DFT results

HSE06 hybrid DFT run on C hopping along O-Si⁴⁺-O in amorphous SiO2, model A (around 79: Si-O-Si 137° and 138°) finished: reaction energy ΔE for the diffusion step = 0.0214 eV, migration barrier height ΔEm = 2.84 eV